Computed values

| Formula | Symmetry | Case | Theory | Result |
|---|---|---|---|---|
| Fe2 Na1 O4 Rb1 | Ama2, #40 | - | GGA-PBE | heat of formation -1.46 eV/atom |
| Lu2 Mg1 O6 Ti1 | P2$_{1}$/c, #14 | gap: HSE06, wavelength: 589, thickness: 500 | an independent-particle absorption spectrum (r2SCAN, shifted to HSE06's gap) | calculated absorption onset offset E$_{onset}$ − E$_{g}$ 0.18 eV; spread in the absorption edge across light polarizations 0.07 eV; absorption coefficient at 589 nm 0.00 per μm; theoretical maximum solar cell efficiency for a film 500 nm thick 0.0 %; RI at 589 nm 2.12; Δn at 589 nm 0.048 |